First-principles data

## Ag2GaLaPt in I4mm, #107
rVV10 results
cell volume per atom: 21.7 Å³/atom

## BeCd3Te4 in Pmm2
r2SCAN results
formation energy per atom: -0.51 eV per atom